DFT results

| formula | space group | system | theory | remark | quadrupole coupling constant e²qQ/h of ⁷⁵As [MHz] | ∫(ρ↑ − ρ↓) dV over the atom's Voronoi cell [electrons] |
|---|---|---|---|---|---|---|
| zinc-blende GaAs | F-43m | B on Ga's site next to Ga on As's site, charge +1, spin 1/2, about Cs symmetry, nucleus: As with 4 Ga at 2.44 to 2.47 Å, 4.04 Å from the atom with the most spin, mean of 2 alike | r2SCAN on HSE06 geometries | probably depends on the cell's size | 18.3 | 0.068 |